Crystal	System	Theory	Remark	net Ru deposition per ALD cycle at 100 °C [atoms/nm²]	net Ru deposition per ALD cycle at 200 °C [atoms/nm²]
thermal ALD of Ru on Ru(0001) from Ru(acac)2(CO)2, then H2O	doses: 10 Pa for 2 s then 100 Pa for 10 s, with 5 s purges, acac: acetylacetonate	a mean-field microkinetic model on r²SCAN+rVV10//rev-vdW-DF2 (worse than guessing on published processes)	this model missed its lab check; the model has no sink for the precursor's carbon, so any that stays limits growth; no growth of Ru, with solid C favoured; that may be false, as this functional puts deposition too far uphill	0.00	0.0092